Computed values

Crystal & Case & Functional & Remark & Thermochemical threshold energy at 0 K [eV] \\
\hline
the gas-phase ion-pair formation e⁻ + SiFI3 → SiFI2⁺ + I⁻ + e⁻ & - & PBE0-D3(BJ)//ωB97X-D3(BJ) & not checked against measurements & 7.64 \\
gas-phase dissociative electron attachment e⁻ + Ru(MeCp) → Ru + MeCp⁻ & - & PBE0-D3(BJ)//ωB97X-D3(BJ) & not checked against measurements; an atom's spin-orbit lowering may be too small & 1.48 \\
RuOF3 + F⁻ channel of DEA to gaseous RuOF4 & - & r2SCAN-D4//ωB97X-D3(BJ) & not checked against measurements & 0.02 \\
the gas-phase dissociative ionization e⁻ + GeCl3(NC4H8) → GeCl2(NC4H8)⁺ + Cl + 2 e⁻ & ligand: pyrrolidino & ωB97M-V//ωB97X-D3(BJ) & not checked against measurements & 11.01 \\
the gas-phase dissociative ionization e⁻ + Hdmap → (CH3)2NCH2CHCH3⁺ (rearranged) + OH + 2 e⁻ & parent molecule: 1-dimethylamino-2-propanol & r2SCAN-D4//ωB97X-D3(BJ) & - & 8.77 \\
the gas-phase dissociative ionization e⁻ + SbH2(SiH3) → SbH2⁺ + SiH3 + 2 e⁻ & - & PBE0-D3(BJ)//ωB97X-D3(BJ) & not checked against measurements & 11.17 \\
ion-pair process e⁻ + HfCl4(OH2) → [HfCl4]⁻ + [H2O]⁺ + e⁻ (gas phase) & - & r2SCAN-D4//ωB97X-D3(BJ) & not checked against measurements & 11.85 \\
the gas-phase dissociative electron attachment e⁻ + MoMeF2 → MoMeF + F⁻ & - & r2SCAN-D4//ωB97X-D3(BJ) & not checked against measurements & 2.16 \\